Relaxed structures from a DFT study of these cases:
- an O vacancy with added F near the interface of amorphous HfO2 on monolayer WS2
- an O vacancy near the interface of amorphous HfO2 on monolayer WS2

They can include metastable forms and reference structures, such as a clean host or a free molecule. Learned potentials proposed many of the starting structures, and made any amorphous part.

A periodic cell (FH8Hf46O95S32W16, charge +1), relaxed in r2SCAN+rVV10:
198
Lattice="12.6808 0 0 0 10.9819 0 0 0 19.6542" pbc="T T T"
S 1.36 1.411 1.525
S 4.514 1.417 1.527
S 7.681 1.412 1.499
S 10.877 1.418 1.526
S 9.29 4.139 1.507
S 12.465 4.145 1.512
S 2.937 4.154 1.546
S 6.097 4.153 1.511
S 1.368 6.898 1.506
S 4.505 6.917 1.541
S 7.682 6.9 1.489
S 10.874 6.886 1.475
S 2.954 9.66 1.514
S 6.1 9.661 1.532
S 9.286 9.671 1.501
S 12.474 9.658 1.479
W 9.276 5.986 3.044
W 10.886 8.725 3.028
W 2.937 0.496 3.094
W 6.106 0.502 3.088
W 9.272 0.506 3.066
W 12.455 0.483 3.078
W 1.354 3.238 3.102
W 4.528 3.243 3.096
W 7.692 3.243 3.063
W 10.874 3.249 3.086
W 2.94 5.989 3.098
W 6.109 5.99 3.071
W 12.458 5.984 3.062
W 1.363 8.73 3.061
W 4.526 8.741 3.095
W 7.691 8.729 3.057
S 1.335 1.394 4.646
S 7.692 1.422 4.64
S 10.848 1.405 4.641
S 6.123 4.167 4.639
S 9.274 4.17 4.629
S 12.45 4.175 4.649
S 1.351 6.907 4.642
S 7.703 6.905 4.619
S 10.852 6.901 4.592
S 9.295 9.622 4.579
S 12.456 9.619 4.607
S 4.524 1.411 4.66
S 2.949 4.16 4.669
S 4.538 6.904 4.652
S 2.932 9.641 4.651
S 6.125 9.647 4.653
H 8.983 10.108 6.703
H 11.256 7.442 6.934
F 2.441 2.046 7.21
H 8.998 3.417 7.171
O 11.879 10.681 7.282
O 12.057 2.577 7.428
H 6.273 5.426 7.423
O 12.115 7.523 7.369
O 9.126 10.782 7.378
Hf 10.687 1.209 7.562
O 1.568 4.724 7.65
O 6.66 6.304 7.576
O 3.595 6.641 7.639
O 5.279 3.866 7.801
O 8.937 2.82 7.938
O 4.266 9.81 7.881
O 1.884 9.797 8.005
O 5.103 1.103 8.298
Hf 3.581 4.766 8.293
Hf 3.085 0.491 8.419
O 11.001 4.995 8.37
Hf 12.61 9.298 8.419
Hf 0.95 2.93 8.528
O 7.534 8.976 8.504
Hf 0.068 5.861 8.575
Hf 6.561 2.601 8.688
Hf 3.224 8.222 8.677
Hf 5.958 10.207 8.888
O 1.266 7.527 9.078
O 7.457 0.685 9.261
O 1.097 1.104 9.297
Hf 7.176 7.039 9.281
O 9.086 6.423 9.441
O 10.681 8.845 9.421
Hf 9.076 10.056 9.427
O 10.444 0.725 9.459
O 2.939 3.159 9.545
O 7.446 4.393 9.572
Hf 9.581 4.397 9.635
O 5.265 8.078 9.601
O 0.544 4.278 9.953
O 3.677 5.523 10.179
O 3.169 0.129 10.354
O 0.409 9.712 10.37
O 5.916 2.54 10.549
O 12.164 6.549 10.462
O 11.105 3.192 10.611
O 3.029 8.261 10.8
O 5.77 10.561 10.819
O 8.419 8.534 10.87
O 8.533 2.655 11.032
Hf 10.182 7.35 10.967
O 6.482 6.216 11.112
Hf 1.138 0.497 11.229
Hf 0.844 7.946 11.204
Hf 4.597 6.947 11.335
O 8.849 10.928 11.332
Hf 10.284 1.567 11.351
O 10.22 5.339 11.406
Hf 7.08 1.069 11.462
Hf 2.934 3.963 11.474
Hf 6.83 4.162 11.586
Hf 12.156 4.689 11.714
Hf 4.037 10.154 11.925
O 1.505 5.39 11.992
O 1.783 2.282 12.094
O 12.027 0.75 12.218
O 11.61 8.264 12.151
O 4.863 4.261 12.293
O 5.24 8.576 12.511
O 2.047 10.218 12.505
Hf 8.236 9.284 12.792
O 9.259 7.384 13.013
O 4.52 0.618 13.089
O 6.834 2.436 13.068
O 8.186 4.67 13.059
O 1.476 7.864 13.059
O 3.736 6.552 13.166
O 7.118 10.873 13.211
O 9.789 1.688 13.326
O 12.283 3.544 13.393
O 12.156 6.114 13.629
O 9.932 9.82 13.55
O 2.789 3.994 13.694
Hf 1.793 6.056 14.013
Hf 11.038 7.927 14.093
Hf 11.16 0.351 14.174
Hf 1.321 2.576 14.17
O 6.011 5.938 14.207
Hf 8.521 3.013 14.319
Hf 8.044 6.277 14.421
Hf 5.023 7.733 14.371
O 7.175 8.306 14.425
Hf 1.592 9.431 14.414
Hf 5.892 0.878 14.495
Hf 4.642 4.447 14.482
O 12.235 9.572 14.581
O 1.7 0.53 14.684
O 3.558 9.1 14.843
O 4.781 2.488 15.171
Hf 11.552 4.765 15.193
O 9.981 6.151 15.153
O 0.934 4.551 15.333
O 12.433 1.752 15.379
O 1.38 7.515 15.399
O 10.174 3.26 15.494
O 7.793 4.519 15.538
O 3.435 5.805 15.495
O 7.515 1.779 15.571
O 5.701 10.284 15.703
O 10.171 0.53 15.844
O 9.907 8.699 15.903
O 2.257 2.584 16.129
O 11.977 6.57 16.382
O 5.234 7.78 16.392
O 7.844 6.917 16.502
O 5.282 4.495 16.628
Hf 7.08 8.879 16.628
Hf 1.271 0.713 16.742
O 1.636 9.66 16.657
Hf 3.892 9.502 16.871
Hf 11.212 2.086 17.072
Hf 4.226 2.45 17.136
Hf 10.16 7.098 17.13
O 11.82 4.096 17.181
O 8.071 10.516 17.193
O 3.332 0.521 17.325
Hf 1.221 3.979 17.312
Hf 0.819 7.722 17.265
O 12.063 0.113 17.437
Hf 7.194 5.061 17.363
Hf 10.248 10.171 17.39
Hf 7.739 1.547 17.544
Hf 3.8 5.983 17.472
O 3.058 7.907 17.824
O 1.613 5.919 17.864
O 5.793 1.561 17.954
O 0.535 2.212 18.035
O 11.593 8.442 17.961
O 3.239 3.994 18.076
O 9.74 1.264 18.228
O 7.826 3.429 18.175
O 5.643 9.415 18.172
O 9.164 5.65 18.254
O 8.935 8.493 18.276
O 5.664 6.087 18.541
H 5.835 10.278 18.57
H 9.539 4.865 18.67
H 5.824 6.892 19.05
H 8.811 8.306 19.212

A periodic cell (FH8Hf46O95S32W16, charge +1), relaxed in r2SCAN+rVV10:
198
Lattice="12.6808 0 0 0 10.9819 0 0 0 19.6542" pbc="T T T"
S 1.409 1.327 1.532
S 4.546 1.333 1.536
S 7.709 1.328 1.484
S 10.925 1.328 1.505
S 6.125 4.074 1.514
S 9.325 4.059 1.491
S 12.514 4.06 1.504
S 1.412 6.813 1.511
S 7.713 6.813 1.491
S 10.916 6.8 1.47
S 2.997 9.576 1.526
S 6.133 9.569 1.533
S 9.326 9.574 1.491
S 12.523 9.571 1.478
S 2.977 4.068 1.557
S 4.54 6.831 1.556
W 9.308 0.417 3.037
W 9.314 5.901 3.037
W 10.93 8.639 3.021
W 2.977 0.411 3.109
W 6.144 0.415 3.085
W 12.5 0.397 3.075
W 1.393 3.152 3.108
W 4.565 3.158 3.108
W 7.73 3.16 3.051
W 10.912 3.165 3.064
W 2.976 5.902 3.108
W 6.147 5.904 3.083
W 12.498 5.896 3.058
W 1.404 8.643 3.067
W 7.731 8.642 3.055
W 4.564 8.654 3.108
S 7.74 1.337 4.622
S 10.875 1.319 4.599
S 6.17 4.075 4.645
S 9.317 4.081 4.614
S 12.478 4.085 4.643
S 1.382 6.818 4.647
S 7.749 6.821 4.621
S 10.893 6.816 4.587
S 9.342 9.543 4.565
S 12.495 9.537 4.605
S 1.372 1.313 4.665
S 4.57 1.324 4.669
S 2.98 4.077 4.68
S 4.572 6.815 4.669
S 2.969 9.552 4.663
S 6.171 9.563 4.656
H 8.746 9.912 6.731
H 11.39 7.422 6.846
H 8.801 3.406 7.09
F 2.721 2.287 7.224
O 11.725 10.662 7.178
O 11.681 2.562 7.269
O 8.932 10.641 7.33
Hf 10.431 1.104 7.411
H 6.111 5.464 7.428
O 12.183 7.548 7.384
O 6.601 6.3 7.54
O 5.212 3.92 7.84
O 1.316 4.519 7.762
O 3.264 6.531 7.78
O 8.729 2.814 7.859
O 4.201 9.893 7.897
O 1.821 9.969 7.999
O 5.121 1.147 8.29
Hf 3.038 0.693 8.423
Hf 3.382 4.537 8.357
Hf 12.578 9.405 8.385
O 11.258 4.893 8.533
Hf 6.523 2.649 8.636
O 7.479 8.92 8.555
Hf 0.163 3.074 8.745
Hf 0.222 6.003 8.671
Hf 3.176 8.272 8.652
Hf 5.918 10.216 8.863
O 1.202 7.753 9.168
O 7.446 0.668 9.27
O 1.01 1.351 9.252
Hf 7.147 6.951 9.268
O 10.356 0.721 9.354
O 9.136 6.415 9.395
O 10.663 8.834 9.419
Hf 9.034 10.005 9.43
O 5.202 8.04 9.531
O 7.445 4.504 9.572
O 3.116 3.064 9.73
Hf 9.583 4.399 9.653
O 0.763 4.472 10.148
O 3.595 5.519 10.22
O 0.289 9.918 10.324
O 3.081 0.237 10.361
O 11.358 3.08 10.404
O 5.996 2.577 10.531
O 12.215 6.653 10.566
O 3.012 8.362 10.779
O 5.691 10.613 10.785
O 8.678 2.759 10.931
O 8.434 8.525 10.889
Hf 10.206 7.346 10.967
O 6.426 6.25 11.124
Hf 1.123 0.634 11.182
Hf 10.314 1.56 11.276
Hf 4.529 6.98 11.293
Hf 0.792 8.206 11.256
O 8.882 10.947 11.317
Hf 7.092 1.06 11.396
O 10.269 5.277 11.358
Hf 2.939 3.982 11.526
Hf 6.816 4.2 11.587
Hf 12.252 4.781 11.801
Hf 3.967 10.2 11.899
O 12.009 0.795 12.215
O 1.731 2.337 12.158
O 1.52 5.394 12.182
O 11.561 8.389 12.164
O 4.894 4.248 12.34
O 1.925 10.221 12.442
O 5.183 8.625 12.481
Hf 8.242 9.296 12.796
O 6.892 2.429 13
O 8.186 4.701 13.044
O 9.281 7.387 13.011
O 4.441 0.63 13.113
O 1.465 7.897 13.079
O 7.062 10.861 13.129
O 3.746 6.579 13.17
O 9.784 1.731 13.255
O 12.252 3.575 13.433
O 12.1 6.162 13.629
O 9.898 9.869 13.59
O 2.834 3.986 13.771
Hf 1.836 6.11 14.075
Hf 11.027 7.979 14.113
Hf 11.143 0.411 14.159
Hf 1.323 2.617 14.205
O 6.014 5.988 14.222
Hf 8.529 3.031 14.295
Hf 5.028 7.785 14.342
Hf 5.882 0.892 14.448
Hf 8.044 6.299 14.421
O 7.186 8.335 14.406
Hf 1.571 9.479 14.423
Hf 4.665 4.474 14.509
O 12.219 9.637 14.578
O 1.717 0.564 14.694
O 3.533 9.115 14.84
O 4.814 2.506 15.183
Hf 11.542 4.796 15.206
O 9.971 6.176 15.182
O 0.931 4.591 15.35
O 12.436 1.769 15.396
O 1.325 7.575 15.42
O 7.516 1.789 15.527
O 10.17 3.277 15.485
O 7.775 4.533 15.519
O 3.45 5.857 15.52
O 5.702 10.308 15.661
O 10.165 0.573 15.841
O 9.921 8.719 15.902
O 2.257 2.612 16.159
O 11.969 6.579 16.429
O 5.233 7.83 16.379
O 7.836 6.942 16.495
O 5.279 4.517 16.645
Hf 7.069 8.906 16.622
O 1.628 9.693 16.677
Hf 1.269 0.741 16.758
Hf 3.883 9.524 16.863
Hf 11.208 2.107 17.082
Hf 4.232 2.469 17.139
Hf 10.151 7.122 17.145
O 11.814 4.109 17.189
O 8.069 10.544 17.16
O 3.338 0.546 17.329
Hf 1.217 4.006 17.333
Hf 0.805 7.754 17.295
O 12.053 0.141 17.447
Hf 7.196 5.084 17.352
Hf 10.24 10.201 17.383
Hf 7.742 1.571 17.506
Hf 3.799 6.009 17.494
O 3.058 7.935 17.832
O 1.611 5.948 17.881
O 5.805 1.578 17.95
O 11.576 8.476 17.978
O 0.532 2.235 18.054
O 3.241 4.021 18.087
O 9.728 1.28 18.229
O 7.836 3.449 18.15
O 5.637 9.484 18.154
O 9.152 5.675 18.265
O 8.907 8.525 18.261
O 5.679 6.12 18.536
H 5.819 10.365 18.519
H 9.524 4.886 18.677
H 5.847 6.91 19.063
H 8.783 8.375 19.203

A periodic cell (FH8Hf46O95S32W16, net moment 1 μB), relaxed in r2SCAN+rVV10:
198
Lattice="12.6808 0 0 0 10.9819 0 0 0 19.6542" pbc="T T T"
S 7.645 1.399 1.446
S 1.356 1.377 1.522
S 4.508 1.385 1.532
S 2.931 4.119 1.547
S 6.093 4.123 1.512
S 9.289 4.101 1.509
S 12.456 4.102 1.516
S 10.872 6.842 1.469
S 1.367 6.858 1.506
S 4.506 6.892 1.542
S 7.686 6.877 1.489
S 2.96 9.627 1.515
S 6.11 9.636 1.533
S 12.49 9.614 1.482
S 9.307 9.651 1.522
S 10.86 1.361 1.556
W 9.272 5.952 3.045
W 10.927 8.665 3.032
W 12.48 0.424 3.081
W 2.926 0.466 3.095
W 6.123 0.491 3.089
W 9.163 0.529 3.074
W 1.349 3.201 3.105
W 4.521 3.214 3.096
W 7.681 3.194 3.063
W 10.866 3.212 3.092
W 12.449 5.946 3.062
W 2.94 5.953 3.096
W 6.111 5.962 3.069
W 1.372 8.691 3.063
W 4.533 8.717 3.095
W 7.696 8.702 3.06
S 10.83 1.355 4.641
S 6.12 4.138 4.636
S 9.268 4.134 4.633
S 1.353 6.865 4.641
S 4.54 6.876 4.646
S 7.705 6.879 4.619
S 10.849 6.855 4.602
S 9.313 9.605 4.567
S 12.476 9.576 4.613
S 1.332 1.361 4.655
S 4.519 1.381 4.657
S 7.65 1.421 4.701
S 2.946 4.128 4.669
S 12.444 4.137 4.65
S 2.94 9.606 4.652
S 6.133 9.622 4.655
H 8.989 10.118 6.663
H 11.331 7.452 6.837
H 8.972 3.416 7.148
F 2.447 2.067 7.217
O 11.899 10.702 7.287
O 12.046 2.595 7.449
H 6.27 5.438 7.397
O 12.142 7.535 7.359
O 9.136 10.763 7.368
Hf 10.682 1.216 7.508
O 1.569 4.732 7.65
O 6.645 6.314 7.581
O 3.597 6.65 7.641
O 5.279 3.874 7.802
O 8.925 2.843 7.934
O 4.27 9.818 7.879
O 1.891 9.804 8.008
O 5.105 1.114 8.296
Hf 3.582 4.775 8.285
Hf 3.091 0.5 8.408
O 11.008 5.008 8.368
Hf 12.616 9.308 8.41
Hf 0.949 2.939 8.525
O 7.533 8.979 8.502
Hf 0.073 5.874 8.563
Hf 6.569 2.611 8.671
Hf 3.228 8.232 8.675
Hf 5.964 10.217 8.877
O 1.273 7.532 9.084
O 7.46 0.692 9.248
O 1.107 1.115 9.293
Hf 7.176 7.045 9.276
O 10.428 0.748 9.426
O 9.089 6.433 9.432
O 10.69 8.857 9.417
Hf 9.083 10.066 9.405
O 2.945 3.174 9.548
O 7.445 4.411 9.569
Hf 9.582 4.405 9.619
O 5.267 8.087 9.6
O 0.554 4.29 9.954
O 3.678 5.539 10.173
O 3.177 0.141 10.346
O 0.418 9.721 10.366
O 5.925 2.549 10.538
O 12.164 6.559 10.453
O 11.109 3.206 10.601
O 3.035 8.275 10.8
O 5.777 10.57 10.811
O 8.424 8.543 10.864
O 8.538 2.665 11.015
Hf 10.184 7.361 10.956
O 6.486 6.229 11.113
Hf 1.147 0.507 11.22
Hf 0.847 7.952 11.198
Hf 10.287 1.574 11.322
Hf 4.601 6.958 11.33
O 8.852 10.937 11.317
Hf 7.086 1.079 11.45
O 10.22 5.35 11.398
Hf 2.931 3.983 11.465
Hf 6.832 4.171 11.577
Hf 12.155 4.703 11.704
Hf 4.043 10.165 11.915
O 1.503 5.416 11.987
O 1.787 2.295 12.089
O 11.613 8.273 12.142
O 12.028 0.763 12.197
O 4.864 4.271 12.284
O 5.246 8.589 12.506
O 2.056 10.234 12.5
Hf 8.237 9.295 12.781
O 9.263 7.396 13.006
O 4.529 0.626 13.083
O 6.841 2.446 13.058
O 8.189 4.68 13.051
O 1.481 7.881 13.054
O 3.739 6.565 13.162
O 7.125 10.886 13.204
O 9.791 1.703 13.304
O 12.289 3.563 13.384
O 9.934 9.833 13.535
O 12.16 6.133 13.632
O 2.787 4.015 13.687
Hf 1.792 6.074 14.01
Hf 11.037 7.945 14.086
Hf 11.16 0.37 14.156
Hf 1.323 2.593 14.162
O 6.015 5.953 14.197
Hf 8.524 3.022 14.313
Hf 8.049 6.289 14.415
Hf 5.028 7.748 14.368
O 7.18 8.317 14.419
Hf 1.593 9.447 14.408
Hf 5.9 0.89 14.491
Hf 4.641 4.466 14.475
O 12.237 9.592 14.56
O 1.706 0.545 14.673
O 3.556 9.105 14.839
O 9.987 6.168 15.149
O 4.782 2.502 15.153
Hf 11.554 4.781 15.193
O 0.936 4.567 15.328
O 12.435 1.765 15.362
O 1.364 7.532 15.394
O 10.179 3.273 15.479
O 7.797 4.533 15.527
O 3.435 5.826 15.489
O 7.518 1.793 15.57
O 5.7 10.289 15.688
O 10.174 0.542 15.824
O 9.924 8.707 15.887
O 2.258 2.601 16.117
O 11.979 6.567 16.402
O 5.235 7.79 16.387
O 7.851 6.93 16.494
O 5.284 4.511 16.606
Hf 7.079 8.887 16.634
O 1.636 9.675 16.648
Hf 1.274 0.727 16.731
Hf 3.893 9.518 16.865
Hf 11.215 2.096 17.062
Hf 4.226 2.468 17.12
Hf 10.164 7.115 17.134
O 11.824 4.1 17.172
O 8.073 10.529 17.161
O 3.334 0.536 17.306
Hf 1.224 3.993 17.308
Hf 0.821 7.736 17.268
O 12.066 0.126 17.415
Hf 7.203 5.072 17.357
Hf 10.249 10.187 17.377
Hf 3.804 6 17.469
Hf 7.735 1.553 17.553
O 3.055 7.921 17.81
O 5.785 1.577 17.931
O 1.62 5.932 17.854
O 11.596 8.464 17.948
O 0.54 2.22 18.02
O 3.243 4.011 18.06
O 9.744 1.267 18.205
O 7.834 3.437 18.153
O 9.165 5.657 18.238
O 5.64 9.428 18.162
O 8.939 8.517 18.263
O 5.669 6.073 18.527
H 5.829 10.267 18.607
H 9.533 4.903 18.715
H 5.826 6.785 19.159
H 8.843 8.421 19.218

A periodic cell (FH8Hf46O95S32W16, charge -1), relaxed in r2SCAN+rVV10:
198
Lattice="12.6808 0 0 0 10.9819 0 0 0 19.6542" pbc="T T T"
S 7.625 1.397 1.314
S 1.334 1.395 1.518
S 4.497 1.396 1.534
S 2.911 4.131 1.542
S 6.093 4.13 1.519
S 9.256 4.115 1.516
S 12.425 4.114 1.519
S 1.34 6.869 1.504
S 4.484 6.906 1.528
S 7.669 6.91 1.476
S 10.849 6.862 1.462
S 2.933 9.639 1.507
S 12.47 9.629 1.479
S 6.082 9.672 1.532
S 9.287 9.696 1.52
S 10.825 1.369 1.568
W 9.242 5.995 3.041
W 7.675 8.73 3.047
W 10.91 8.685 3.029
W 12.466 0.433 3.081
W 2.897 0.47 3.09
W 6.181 0.555 3.078
W 9.061 0.602 3.067
W 7.668 3.098 3.057
W 1.326 3.218 3.104
W 4.503 3.229 3.089
W 10.839 3.224 3.097
W 2.923 5.966 3.089
W 6.103 6.001 3.058
W 12.422 5.96 3.062
W 1.35 8.704 3.059
W 4.494 8.729 3.086
S 9.283 9.655 4.546
S 4.512 1.391 4.641
S 10.794 1.357 4.644
S 6.12 4.148 4.612
S 9.224 4.148 4.626
S 1.333 6.876 4.634
S 4.524 6.89 4.639
S 7.682 6.918 4.613
S 10.824 6.879 4.606
S 2.917 9.618 4.648
S 12.457 9.588 4.612
S 6.108 9.658 4.637
S 1.314 1.378 4.657
S 2.933 4.143 4.664
S 12.416 4.15 4.65
S 7.625 1.438 4.813
H 8.972 10.113 6.645
H 11.405 7.447 6.763
H 8.96 3.394 7.135
F 2.457 2.062 7.229
O 11.929 10.711 7.309
H 6.282 5.437 7.368
O 12.168 7.53 7.357
O 9.169 10.718 7.376
Hf 10.684 1.208 7.475
O 12.041 2.594 7.476
O 6.646 6.308 7.587
O 3.604 6.64 7.643
O 1.574 4.721 7.654
O 5.286 3.862 7.809
O 8.93 2.849 7.943
O 4.279 9.805 7.886
O 1.903 9.788 8.021
O 5.109 1.104 8.305
Hf 3.59 4.766 8.277
Hf 3.101 0.487 8.406
O 11.018 5.004 8.372
Hf 12.625 9.3 8.413
Hf 0.955 2.929 8.527
O 7.539 8.967 8.509
Hf 0.081 5.868 8.557
Hf 6.58 2.6 8.661
Hf 3.239 8.218 8.683
Hf 5.974 10.209 8.874
O 1.288 7.514 9.096
O 7.468 0.68 9.243
O 1.124 1.106 9.298
Hf 7.182 7.033 9.277
O 10.418 0.751 9.412
O 9.097 6.425 9.432
O 10.704 8.85 9.426
Hf 9.094 10.058 9.399
O 2.956 3.173 9.554
O 7.449 4.407 9.572
Hf 9.587 4.396 9.61
O 5.274 8.072 9.606
O 0.569 4.28 9.963
O 3.682 5.541 10.168
O 3.191 0.133 10.348
O 12.164 6.549 10.448
O 0.435 9.706 10.374
O 5.938 2.538 10.536
O 11.114 3.202 10.6
O 3.046 8.267 10.81
O 5.792 10.556 10.812
O 8.432 8.533 10.867
O 8.543 2.656 11.012
Hf 10.19 7.354 10.957
O 6.498 6.22 11.12
Hf 1.159 0.497 11.222
Hf 0.856 7.931 11.201
Hf 10.291 1.566 11.31
Hf 4.612 6.944 11.336
O 8.856 10.929 11.317
O 10.224 5.342 11.4
Hf 7.092 1.07 11.453
Hf 2.926 3.989 11.458
Hf 6.841 4.16 11.578
Hf 12.156 4.699 11.698
Hf 4.056 10.158 11.916
O 1.505 5.435 11.982
O 1.794 2.292 12.088
O 11.622 8.26 12.143
O 12.035 0.758 12.187
O 4.865 4.273 12.275
O 5.259 8.581 12.506
O 2.074 10.239 12.509
Hf 8.243 9.288 12.782
O 9.27 7.389 13.009
O 4.555 0.614 13.085
O 6.849 2.437 13.063
O 8.194 4.667 13.056
O 1.491 7.886 13.058
O 3.746 6.563 13.168
O 7.141 10.883 13.216
O 9.797 1.7 13.297
O 12.299 3.565 13.38
O 9.944 9.826 13.529
O 12.168 6.134 13.637
O 2.784 4.022 13.68
Hf 1.794 6.077 14.014
Hf 11.166 0.369 14.148
Hf 11.042 7.942 14.091
Hf 1.327 2.594 14.16
O 6.021 5.949 14.192
Hf 8.524 3.006 14.331
Hf 8.056 6.281 14.414
Hf 5.038 7.748 14.371
O 7.187 8.309 14.42
Hf 1.602 9.448 14.413
Hf 5.917 0.887 14.507
Hf 4.641 4.47 14.471
O 12.245 9.592 14.554
O 1.711 0.548 14.672
O 3.565 9.104 14.843
O 4.782 2.502 15.139
Hf 11.558 4.782 15.195
O 9.993 6.164 15.152
O 0.939 4.571 15.329
O 12.438 1.767 15.354
O 1.366 7.533 15.397
O 10.189 3.27 15.473
O 7.802 4.53 15.526
O 3.434 5.824 15.491
O 7.523 1.787 15.6
O 5.705 10.28 15.697
O 10.184 0.536 15.813
O 9.929 8.701 15.884
O 2.258 2.607 16.112
O 11.982 6.569 16.405
O 5.24 7.78 16.384
O 7.861 6.923 16.493
O 5.288 4.511 16.593
Hf 7.089 8.877 16.649
O 1.642 9.677 16.646
Hf 1.279 0.73 16.728
Hf 3.905 9.523 16.87
Hf 11.218 2.095 17.057
Hf 4.224 2.482 17.111
Hf 10.168 7.115 17.142
O 8.081 10.527 17.142
O 11.826 4.102 17.169
O 3.338 0.538 17.294
Hf 1.225 3.998 17.31
Hf 0.825 7.74 17.272
O 12.075 0.125 17.402
Hf 7.212 5.067 17.36
Hf 10.254 10.19 17.375
Hf 3.81 6.006 17.473
Hf 7.724 1.536 17.613
O 3.057 7.925 17.803
O 5.767 1.599 17.923
O 1.621 5.938 17.853
O 11.597 8.468 17.944
O 0.541 2.222 18.01
O 7.862 3.432 18.131
O 3.242 4.021 18.052
O 9.759 1.251 18.195
O 9.164 5.66 18.242
O 5.651 9.385 18.166
O 8.938 8.521 18.259
O 5.675 6.054 18.52
H 5.846 10.139 18.741
H 9.52 4.942 18.78
H 5.822 6.69 19.232
H 8.846 8.462 19.22

A periodic cell (FH8Hf46O95S32W16, net moment 1 μB), relaxed in r2SCAN+rVV10:
198
Lattice="12.6808 0 0 0 10.9819 0 0 0 19.6542" pbc="T T T"
S 1.354 1.399 1.54
S 4.519 1.41 1.532
S 7.684 1.401 1.498
S 10.881 1.414 1.536
S 2.951 4.143 1.541
S 6.109 4.139 1.517
S 9.304 4.121 1.5
S 12.474 4.133 1.52
S 1.373 6.887 1.508
S 4.509 6.911 1.544
S 7.693 6.894 1.494
S 10.874 6.882 1.489
S 12.5 9.641 1.456
S 2.965 9.651 1.517
S 6.113 9.657 1.525
S 9.292 9.662 1.506
W 9.271 5.95 3.047
W 10.928 8.743 3.028
W 12.443 0.431 3.078
W 2.944 0.486 3.094
W 6.111 0.485 3.091
W 9.265 0.506 3.071
W 1.374 3.243 3.107
W 4.533 3.237 3.099
W 7.713 3.235 3.067
W 10.876 3.248 3.094
W 2.942 5.968 3.097
W 6.116 5.978 3.071
W 12.464 5.973 3.064
W 1.368 8.72 3.06
W 4.548 8.741 3.094
W 7.687 8.725 3.058
S 1.328 1.378 4.634
S 7.693 1.415 4.648
S 6.134 4.156 4.638
S 9.284 4.155 4.647
S 1.36 6.897 4.638
S 4.543 6.896 4.645
S 7.71 6.897 4.614
S 10.854 6.901 4.582
S 2.944 9.63 4.646
S 9.301 9.61 4.577
S 12.483 9.598 4.632
S 4.528 1.404 4.66
S 10.847 1.401 4.654
S 2.966 4.153 4.68
S 12.46 4.168 4.652
S 6.137 9.641 4.662
H 8.97 10.12 6.672
H 11.361 7.442 6.802
F 2.444 2.053 7.216
H 8.973 3.41 7.152
O 11.892 10.696 7.297
H 6.272 5.431 7.397
O 12.15 7.524 7.359
O 9.133 10.762 7.375
Hf 10.678 1.213 7.521
O 12.045 2.588 7.453
O 6.648 6.307 7.584
O 3.597 6.641 7.641
O 1.567 4.723 7.652
O 5.28 3.864 7.803
O 8.921 2.833 7.936
O 4.269 9.806 7.883
O 1.889 9.791 8.012
O 5.104 1.103 8.297
Hf 3.582 4.766 8.281
Hf 3.089 0.488 8.409
O 11.006 4.997 8.375
Hf 12.614 9.298 8.41
Hf 0.951 2.929 8.527
O 7.532 8.972 8.506
Hf 0.071 5.864 8.567
Hf 6.566 2.603 8.678
Hf 3.228 8.219 8.681
Hf 5.961 10.208 8.881
O 1.274 7.52 9.09
O 7.457 0.684 9.254
O 1.107 1.104 9.295
Hf 7.175 7.038 9.28
O 10.425 0.739 9.435
O 9.086 6.422 9.438
O 10.688 8.847 9.421
Hf 9.082 10.057 9.411
O 2.946 3.164 9.546
O 7.443 4.399 9.574
Hf 9.581 4.396 9.626
O 5.265 8.075 9.605
O 0.556 4.278 9.959
O 3.674 5.532 10.171
O 3.175 0.129 10.348
O 0.415 9.71 10.367
O 5.921 2.539 10.543
O 12.162 6.549 10.457
O 11.108 3.196 10.607
O 3.035 8.263 10.807
O 5.775 10.56 10.815
O 8.422 8.533 10.867
O 8.536 2.655 11.021
Hf 10.183 7.351 10.96
O 6.486 6.219 11.116
Hf 1.145 0.495 11.223
Hf 0.846 7.942 11.202
Hf 10.286 1.565 11.33
Hf 4.599 6.941 11.336
O 8.85 10.927 11.322
O 10.22 5.34 11.403
Hf 7.084 1.069 11.454
Hf 2.926 3.973 11.463
Hf 6.828 4.162 11.581
Hf 12.155 4.693 11.707
Hf 4.04 10.15 11.916
O 1.503 5.407 11.99
O 1.785 2.284 12.09
O 11.612 8.263 12.146
O 12.027 0.752 12.202
O 4.859 4.271 12.281
O 5.247 8.576 12.507
O 2.053 10.222 12.503
Hf 8.236 9.285 12.785
O 9.261 7.385 13.009
O 4.524 0.61 13.086
O 6.835 2.437 13.06
O 8.187 4.67 13.053
O 1.478 7.869 13.059
O 3.737 6.558 13.171
O 7.124 10.876 13.207
O 9.79 1.691 13.31
O 12.288 3.551 13.387
O 9.933 9.822 13.538
O 12.159 6.121 13.635
O 2.786 4.003 13.687
Hf 1.791 6.062 14.015
Hf 11.036 7.933 14.089
Hf 11.16 0.357 14.161
Hf 1.322 2.581 14.164
O 6.013 5.942 14.199
Hf 8.521 3.011 14.314
Hf 8.047 6.277 14.418
Hf 5.03 7.74 14.37
O 7.18 8.306 14.423
Hf 1.592 9.435 14.412
Hf 5.895 0.876 14.493
Hf 4.639 4.456 14.479
O 12.235 9.579 14.565
O 1.703 0.533 14.677
O 3.554 9.094 14.842
O 4.78 2.49 15.156
Hf 11.553 4.768 15.196
O 9.986 6.155 15.151
O 0.935 4.553 15.331
O 12.433 1.755 15.366
O 1.365 7.519 15.399
O 10.176 3.261 15.482
O 7.795 4.52 15.529
O 3.43 5.807 15.496
O 7.516 1.78 15.568
O 5.698 10.274 15.689
O 10.172 0.53 15.828
O 9.92 8.695 15.89
O 2.257 2.588 16.12
O 11.978 6.554 16.405
O 5.233 7.776 16.391
O 7.849 6.915 16.495
O 5.285 4.498 16.607
Hf 7.077 8.872 16.639
Hf 1.273 0.715 16.735
O 1.635 9.663 16.653
Hf 3.892 9.504 16.869
Hf 11.213 2.083 17.065
Hf 4.226 2.454 17.123
Hf 10.163 7.101 17.133
O 11.822 4.088 17.175
O 8.072 10.514 17.162
O 3.334 0.524 17.309
Hf 1.223 3.98 17.311
Hf 0.82 7.723 17.273
O 12.064 0.114 17.418
Hf 7.202 5.057 17.36
Hf 10.249 10.173 17.381
Hf 7.737 1.539 17.547
Hf 3.803 5.986 17.475
O 3.053 7.908 17.814
O 5.789 1.563 17.935
O 1.618 5.919 17.859
O 11.591 8.452 17.949
O 0.537 2.208 18.022
O 3.242 3.995 18.062
O 9.743 1.252 18.21
O 7.838 3.422 18.154
O 9.163 5.648 18.243
O 5.638 9.42 18.164
O 8.932 8.501 18.263
O 5.669 6.053 18.53
H 5.827 10.264 18.6
H 9.534 4.894 18.719
H 5.82 6.738 19.193
H 8.822 8.364 19.212
